Calculated properties

formula & symmetry & functional & result \\
\hline
PbCdZnCl6 & P-31c & r²SCAN+rVV10 & volume 25.4 Å³ per atom \\
KTl3F6 & No. 87 & DFT-r2SCAN & volume 19.1 Å³ per atom \\
Ag3Co(NH3)2(CN)6 & C2/c & r²SCAN+rVV10 & energy above hull 259 meV/atom; cohesive energy 4.60 eV/atom; density 2.86 g/cm³ \\
Mg2VGa3 & No. 63 & DFT-r2SCAN & resistivity times mean free path along worst axis 46.0 ×10⁻¹⁶ Ω m² \\
C14H17N3O4 & No. 2 & r²SCAN + spin-orbit coupling & valence spin splitting 0.00 meV; valence spin splitting coefficient α 0.00 eV Å; conduction spin splitting 0.00 meV; conduction spin splitting coefficient α 0.00 eV Å \\
Ca2PdCu & No. 11 & DFT-r2SCAN & mean Bader charge (Ca) 1.33 e; mean Bader charge (Pd) -1.64 e; mean Bader charge (Cu) -1.03 e \\
Hf2FeCo2 & No. 71 & DFT-r2SCAN & largest spin moment within a sphere 2.73 μB \\
TiVS3 & No. 148 & DFT-r2SCAN & formation energy -1.43 eV per atom \\